When trigonal TaWS2Se2 (space group P3m1) (ε_biax = +2% in the (0001) plane) is calculated with LDA, the density of states within about 0.2 eV of the Fermi level is 0.456 states/eV per atom. We ran r²SCAN on monoclinic NbPt (space group P2/m) (using the NbCu cell parameters) and found that its density of states within about 0.2 eV of the Fermi level is 0.485 states/eV per atom. When tetragonal CaCuRuGe2 (space group I-4m2) is calculated with SCAN, the density of states within about 0.2 eV of the Fermi level is 0.549 states/eV per atom. We ran r²SCAN on tetragonal Sc2RuPd (space group P4/mmm) (using the Sc2RuNi cell parameters) and found that its density of states within about 0.2 eV of the Fermi level is 0.278 states/eV per atom, its Drude plasma energy (mean over directions) is 4.348 eV, its Drude plasma energy (in the basal plane) is 3.893 eV, its Drude plasma energy (along c) is 5.139 eV, its resistivity times mean free path, ρλ (mean over directions) is 18.96 10⁻¹⁶ Ω m² and its resistivity times mean free path, ρλ (in the basal plane) is 22.20 10⁻¹⁶ Ω m². We ran SCAN+rVV10 on cubic Ta3Ru (space group Fm-3m) (using the Ta3Nb cell parameters) and found that its density of states within about 0.2 eV of the Fermi level is 0.668 states/eV per atom and its mean Fermi velocity is 4.846 10⁵ m/s. When tetragonal La2Ru4ZnSi3 (space group P-4m2) is calculated with PBEsol, the density of states within about 0.2 eV of the Fermi level is 0.476 states/eV per atom. We ran HSE06 on CaF2-type PtAl2 (-3.6% uniaxial deformation along [001]) and found that its density of states within about 0.2 eV of the Fermi level is 0.336 states/eV per atom, its mean Fermi velocity is 11.54 10⁵ m/s, its energy relative to the unstrained cell is 10.68 meV/atom and its uniaxial stress, positive in tension is -5.008 GPa. We ran HSE06 on orthorhombic Nb3MoSi2Ge2 (space group Pmm2) and found that its density of states within about 0.2 eV of the Fermi level is 0.335 states/eV per atom. We ran HSE06 on orthorhombic La2PdSi3 (space group Pmm2) (ε_biax = +1% in the (001) plane) and found that its density of states within about 0.2 eV of the Fermi level is 0.269 states/eV per atom, its energy relative to the unstrained cell is 2.123 meV/atom and its mean in-plane stress, positive in tension is 1.613 GPa. When cubic AuCu (space group P213) is calculated with HSE12, the density of states within about 0.2 eV of the Fermi level is 0.234 states/eV per atom. When tetragonal NiAu3 (space group P4/mmm) is calculated with vdW-DF-C09, the density of states within about 0.2 eV of the Fermi level is 0.540 states/eV per atom. When tetragonal AlLa2 (space group P4/mmm) (using the MgLa2 cell parameters) is calculated with r²SCAN, the density of states within about 0.2 eV of the Fermi level is 1.096 states/eV per atom, the Drude plasma energy (mean over directions) is 2.869 eV, the Drude plasma energy (in the basal plane) is 3.106 eV, the Drude plasma energy (along c) is 2.324 eV, the resistivity times mean free path, ρλ (mean over directions) is 21.49 10⁻¹⁶ Ω m² and the resistivity times mean free path, ρλ (in the basal plane) is 18.59 10⁻¹⁶ Ω m².